{"formula": "tetragonal O", "sg": "P42/mnm, tetragonal", "case": "under 6 GPa pressure", "xc": "rev-vdW-DF2", "reflectance (589 nm) [%]": 4.536, "n at 589 nm": 1.541, "589 nm extinction coefficient": 0.005, "n at 193 nm": 1.899, "193 nm extinction coefficient": 1.047, "expt.": "O2 (solid) at ambient pressure: refractive index = 1.25 (4 K)"}
{"formula": "orthorhombic Al5Cr6Mn", "sg": "Cmmm, orthorhombic", "xc": "PBEsol", "remark": "doubtful", "reflectance (589 nm) [%]": 57.72, "n at 589 nm": 3.757, "589 nm extinction coefficient": 3.594, "n at 193 nm": 2.300, "193 nm extinction coefficient": 1.883}
{"formula": "trigonal In4Pd6AgAu", "sg": "P3m1, trigonal", "case": "in the AuAgCu6In4 lattice", "xc": "PBEsol", "reflectance (589 nm) [%]": 60.92, "n at 589 nm": 1.635, "589 nm extinction coefficient": 3.129, "n at 193 nm": 1.658, "193 nm extinction coefficient": 1.647}
{"formula": "3R-NbS2", "sg": "R3m, rhombohedral", "xc": "MN15-L", "reflectance (589 nm) [%]": 24.78, "n at 589 nm": 2.947, "589 nm extinction coefficient": 0.302, "n at 193 nm": 2.096, "193 nm extinction coefficient": 2.248}
{"formula": "FeBiO4", "sg": "I41md", "xc": "r²SCAN", "remark": "doubtful: a missing or small moment may come from starting with too little spin, or none", "reflectance (589 nm) [%]": 29.33, "n at 589 nm": 2.629, "589 nm extinction coefficient": 1.308, "n at 193 nm": 1.494, "193 nm extinction coefficient": 1.088}
{"formula": "rhombohedral Sn3Pd4Hf", "sg": "R-3m, rhombohedral", "case": "in the HfPd4Al3 lattice", "xc": "PBEsol", "reflectance (589 nm) [%]": 56.14, "n at 589 nm": 3.798, "589 nm extinction coefficient": 3.409, "n at 193 nm": 2.232, "193 nm extinction coefficient": 2.113}
{"formula": "orthorhombic MnSc2TeO8", "sg": "Cmmm, orthorhombic", "case": "nonmagnetic calculation", "xc": "r²SCAN+rVV10", "reflectance (589 nm) [%]": 30.10, "n at 589 nm": 2.895, "589 nm extinction coefficient": 1.182, "n at 193 nm": 2.416, "193 nm extinction coefficient": 1.135}
{"formula": "stannite-type SnHgCu2Se4", "xc": "vdW-DF2", "reflectance (589 nm) [%]": 30.10, "n at 589 nm": 2.813, "589 nm extinction coefficient": 1.248, "n at 193 nm": 1.837, "193 nm extinction coefficient": 1.980}
{"formula": "orthorhombic Pb2Cs4Cl4IBr3", "sg": "Amm2, orthorhombic", "xc": "MGGAC", "reflectance (589 nm) [%]": 8.726, "n at 589 nm": 1.839, "589 nm extinction coefficient": 0.000, "n at 193 nm": 1.688}
{"formula": "tetragonal Pd4YCaSi2P2", "sg": "P4mm, tetragonal", "case": "ε_[110] = +1%, uniaxial", "xc": "PBEsol", "reflectance (589 nm) [%]": 47.34, "n at 589 nm": 2.646, "589 nm extinction coefficient": 2.609, "n at 193 nm": 1.869, "193 nm extinction coefficient": 1.792}
{"formula": "Na2Li2TiS2O2", "sg": "C2/m", "case": "at 12 GPa", "xc": "PBEsol", "reflectance (589 nm) [%]": 24.43, "n at 589 nm": 2.711, "589 nm extinction coefficient": 0.761, "n at 193 nm": 2.136, "193 nm extinction coefficient": 1.380}
{"formula": "HfTiRhAg3", "sg": "P4mm", "xc": "PBEsol", "reflectance (589 nm) [%]": 51.94, "589 nm extinction coefficient": 2.993, "193 nm extinction coefficient": 2.317}